At the r2SCAN+rVV10 level, AuCN (P6mm, #183) shows a CBM effective mass of 0.20 m_0.
According to r2SCAN+rVV10, Na₂PtBr₅ (Cmcm, #63) has a plasma frequency of 2.57 eV, a root mean square (RMS) electron velocity on the Fermi surface of 10.9 ×10⁵ m/s, a ρλ of 80.9 ×10⁻¹⁶ Ω m², a lowest plasma frequency ω_p of 0.10 eV, a max. plasma freq. of 4.44 eV and a resistivity scaling figure of merit ρλ for the best axis of 27.0 ×10⁻¹⁶ Ω m².
At the DFT (r2SCAN) level, Ni₆Sn₂B (Fm3̄m, #225) shows a closest Ni–B contact distance of 1.94 angstrom and a closest Ni–Sn contact distance of 2.67 angstrom.
According to DFT (r2SCAN), Nb₆Ru₅Pt (C2/m, #12) has an ε_1 at 633 nm of 5.0 and an ε_2 at 633 nm of 40.
At the DFT (r2SCAN) level, KAgPO₄ (Pna2₁, #33) shows an energy separation to the next valence band of the same spin of 0.00 eV.
At the DFT (r2SCAN) level, CaCu₃Rh₄O₁₂ (Im3̄, #204) shows an unscreened free-carrier plasma energy ħω_p of 1.25 eV, an opaque-surface solar absorptance α_sol of 66 %, a luminous transmittance T_lum for a 10 nm thin film of 45 % and an absorptive part ε_2 of the interband dielectric function averaged from 800 to 2500 nm of 9.1.
At the DFT (r2SCAN) level, rock-salt VC (Fm3̄m, #225) shows a plasma frequency of 6.31 eV, a root mean square (RMS) electron velocity on the Fermi surface of 5.02 ×10⁵ m/s and a ρλ of 6.36 ×10⁻¹⁶ Ω m².
According to DFT (r2SCAN), CaIrPN (P4/nmm, #129) has a DOS at E_F of 0.15 per eV per atom.
At the r2SCAN+U+rVV10 level, Mn₂F₇ (P1̄, #2) shows a CBM effective mass of 50.00 m_0.
At the hybrid DFT (HSE06) level, TiCl₃ (C2/m, #12) shows a calculated E_g of 2.6 eV.
According to GW (G0W0 from r2SCAN), Sc₆TeO₁₂ (R3̄, #148) has a calculated minimum direct energy gap of 5.99 eV, a VBM quasiparticle weight Z of 0.77, a quasiparticle weight at the conduction band minimum of 0.81, a calculated SOC-corrected band gap of 5.99 eV and a calculated direct band gap with SOC of 5.99 eV.
At the DFT (r2SCAN) level, AgTi₄S₈ (F4̄3m, #216) shows a V/N of 20 Å^3/atom.
At the DFT (r2SCAN) level, FrLiCm₂O₄ (Cmcm, #63) shows a maximum sphere-projected spin moment of 6.33 μ_B and an energy difference E_non-AM − E_AM between the most stable non-altermagnetic and altermagnetic orders of -19 meV per magnetic atom.
At the DFT (r2SCAN) level, Ba₂Ag₃In (Cm, #8) (remark: metallic, and in good metals electrons carry most of the heat) shows an electronic thermal conductivity from the Wiedemann–Franz law at 300 K of 10 W/(m·K), a B/G of 2.75, a longitudinal sound velocity of 2.74 km s⁻¹, a transverse speed of sound of 1.36 km s⁻¹, a mean sound speed of 1.52 km s⁻¹, a θ_Debye of 147 K and an amorphous limit of the lattice thermal conductivity of 0.32 W/(m·K).
According to DFT (r2SCAN), VCrFeAl (F4̄3m, #216) has a closest Cr–Al contact distance of 2.53 angstrom, a closest Fe–Al contact distance of 2.53 angstrom and a closest V–Cr contact distance of 2.53 angstrom.
According to DFT (r2SCAN), Sc₄RuRh₂ (R3̄m, #166) (remark: metallic, and in good metals electrons carry most of the heat) has a B/G of 3.16, a longitudinal sound velocity of 5.12 km s⁻¹, a transverse speed of sound of 2.42 km s⁻¹, a mean sound speed of 2.72 km s⁻¹, a θ_Debye of 306 K and an amorphous limit of the lattice thermal conductivity of 0.79 W/(m·K).